Within rev-vdW-DF2, the dissociation of adsorbed Al(C2H5)2Cl into adsorbed Al(C2H5)2 and Cl on the Al/Co-terminated CoAl(110) surface is found to have an Al-Cl bond length in the transition state (breaking bond) of 2.50 Å, an imaginary frequency of the transition state (magnitude, rigid slab) of 16 cm-1, a transition-state net Bader charge of the adsorbate of -0.07 e and a zero-point energy correction to the forward activation energy of 0.03 eV.